Calculated properties

Crystal & System & Functional & Remark & Result \\
\hline
amorphous InGaZnO4 with 6.9 OH per nm² & band of the Zn-O stretch of O bonded to Ga, In and Zn (mixed with the In-O stretch of O bonded to Ga, In and Zn; skeletal bend at Ga bonded to five O; one mode per cell) at the reacting site before the step O-H* + O-ZnEt* → (O)2Zn* + C2H6 (earlier: ZnEt2 binds at O-H and loses Et as C2H6), 1.2 nm² cell & PBEsol & one small patch, and a learned potential made the glass & average length of the bonds undergoing the stretching vibration 1.869 Å \\
α-cristobalite SiO2(101) with 4.9 single silanols per nm² & gain peak (mostly the O-H stretch of OH bonded to Si) in the infrared difference spectrum (after less before, reacting groups only, field normal to the surface, 20 cm-1 line width) of the step O-HfI3* + NH3 → O-HfI2(NH2)* + HI (earlier: HfI4 binds at O-H and loses I as HI), 1.6 nm² cell & r2SCAN+rVV10 & not checked against measurements; the product may have lower forms & height-matched single-line IR intensity gained per simulation cell 5.7 km/mol \\